| compound | system | method | remark | sum of the two in-plane components of the infrared intensity per cell [km/mol] |
|---|---|---|---|---|
| amorphous SiO2 with 4.1 OH per nm² | band of the skeletal bend at CH bonded to two C (mixed with the skeletal bend at C bonded to two C and Si; the 3rd highest in wavenumber of 3 such; one mode per cell) at the reacting site after the step O-H* + SiPh(OMe)3 → O-SiPh(OMe)2* + MeOH, 1.5 nm² cell | DFT (PBEsol) | not checked against measurements; one small patch, and a learned potential made the glass; the product may have lower forms; rough, from few k-points | 0.8 |